First-principles data

oxygen vacancy with incorporated hydrogen near the interface between amorphous Al₂O₃ and the amorphous InGa₃Zn₂O₈ beneath it, in the amorphous InGa₃Zn₂O₈, 2.6 Å away from interface 1 by HISS (remark: one site in one model; a metastable level in HSE06; the passivant doesn't stay bonded at the defect; the same calculation in HSE06 missed its lab check) => E(+2/+1) − EV, with EV of amorphous InGa₃Zn₂O₈ 2.30 eV
an O vacancy with added NH near the interface of amorphous HfO2 on amorphous InGa3Zn2O8, 0.2 Å into the amorphous HfO2 from interface 1 by HSE06 hybrid DFT (remark: one site in one model; a metastable level; this method missed its lab check) => E(+1/0) − EV, with EV of amorphous InGa₃Zn₂O₈ 1.74 eV